Simulation summary

We ran PBE on the H-Si-O-Si(O)-PH2 dimer structure at an applied strain of −1% and found that its destabilisation due to strain and steric congestion is 0.96 eV per dimer. We ran VASP (PBEsol) on ZnTe incorporating 5% MgTe and 10^18 phosphorus atoms per cm³, grown at 500 °C with anion share 0 under a hydrogen pressure of 10^−1 bar and subsequently heat-treated at 450 °C and found that its log10 p (cm^-3) is 17.84 and its thermodynamic supersaturation is -0.467 eV.